Computed values

Q: What does DD-PBE0 on HSE06 geometries give for N on O's site next to a vacancy of In in bixbyite In2O3 (Ia-3) (charge 0, spin 1, on the In site with 6 O at a mean 2.19 Å, about C1 symmetry, nucleus: In with 5 O at 2.09 to 2.18 Å, 3.47 Å from the atom with the most spin)?
A: The CQ(¹¹⁵In) is 322 MHz and the net unpaired spin inside the atomic Voronoi polyhedron is 0.009 electrons.